a-InGaZnO4 (cooling rate 270 K/ps), In atom (bonded to 5 O at 2.08 to 2.38 Å), defect-free, quenched sample 7 by r²SCAN with semicore states (remark: such values missed their lab check, which had only other elements; a learned potential made the glass) → ¹¹⁵In quadrupolar coupling constant C_Q 244 MHz